Calculated properties

Calculations on FeGaRh2O6 in R3 with r2SCAN+U yield a density of 6.90 g/cm³.

With r2SCAN meta-GGA, we obtain for Tl2Sb2O(PO4)2 in P2_12_12 a density of 5.31 g/cm³, an energy above competing phases of 27 meV/atom and a cohesive energy of 4.58 eV/atom.

Calculations on paracelsian (barium aluminosilicate) with r2SCAN meta-GGA yield a density of 3.33 g/cm³, an energy above competing phases of -51 meV/atom and a cohesive energy of 6.45 eV/atom. Experiment gives it a density of 3.34 g/cm³ (paracelsian, 298 K, X-ray diffraction).

Calculations on Tl2AlGe4BO12 in I-4 with r2SCAN meta-GGA yield a density of 5.14 g/cm³ and a cohesive energy of 5.12 eV/atom.